Computed values

YScAl2O6 [P21/c, no. 14] / r2SCAN meta-GGA / mean distance from the Sc site to its 4 nearest neighbours: 2.051 Å
ordered In0.25Sc0.25Al0.5N [Pm, no. 6] / DFT (PBE) / mean distance from the Sc site to its 4 nearest neighbours: 2.099 Å
ordered In0.5Sc0.25Al0.25N [Cm, no. 8] / DFT (PBE) / mean distance from the Sc site to its 4 nearest neighbours: 2.101 Å
In5ScN6 [Cm, no. 8] / DFT (PBEsol) / mean distance from the Sc site to its 4 nearest neighbours: 2.097 Å
ScGa2Al3N6 [Cm, no. 8] / DFT (PBEsol) / mean distance from the Sc site to its 4 nearest neighbours: 2.045 Å
Sc2GaAl3N6 [Cm, no. 8] / DFT (PBE) / mean distance from the Sc site to its 4 nearest neighbours: 2.083 Å
ordered Sc0.25In0.75N [Cm, no. 8] / DFT-LDA / mean distance from the Sc site to its 4 nearest neighbours: 2.084 Å
Ga5ScN6 [Cm, no. 8] / DFT (PBEsol) / mean distance from the Sc site to its 4 nearest neighbours: 2.053 Å
Y2ScBN4 [Cm, no. 8] / DFT (PBE) / mean distance from the Sc site to its 4 nearest neighbours: 2.134 Å
AgScSSe [Cc, no. 9] / DFT (PBEsol) / mean distance from the Sc site to its 4 nearest neighbours: 2.498 Å
LiScS2 [P3m1, no. 156], cell parameters taken from LiGaS2 / DFT (PBEsol) (remark: doubtful) / mean distance from the Sc site to its 4 nearest neighbours: 2.391 Å
Sc3Al2BN6 [Cm, no. 8] / DFT (PBEsol) / mean distance from the Sc site to its 4 nearest neighbours: 2.093 Å
In4GaScN6 [Cm, no. 8] / r2SCAN meta-GGA / mean distance from the Sc site to its 4 nearest neighbours: 2.095 Å
ordered In0.5Ga0.25Sc0.25N [Pm, no. 6] / r2SCAN meta-GGA / mean distance from the Sc site to its 4 nearest neighbours: 2.119 Å
Sc2AlN3 [Cm, no. 8] / DFT (PBEsol) / mean distance from the Sc site to its 4 nearest neighbours: 2.105 Å
ScGaBN3 [Cm, no. 8] / DFT (PBEsol) / mean distance from the Sc site to its 4 nearest neighbours: 2.071 Å
InScAl4N6 [Cm, no. 8] / DFT (PBEsol) / mean distance from the Sc site to its 4 nearest neighbours: 2.064 Å
ScGa4AlN6 [Cm, no. 8] / DFT (PBE) / mean distance from the Sc site to its 4 nearest neighbours: 2.094 Å
Ga3ScO6 [Cm] / DFT (PBEsol) / mean distance from the Sc site to its 4 nearest neighbours: 2.005 Å
ordered Sc0.25Ga0.5Al0.25N [Pm, no. 6] / DFT (PBEsol) / mean distance from the Sc site to its 4 nearest neighbours: 2.057 Å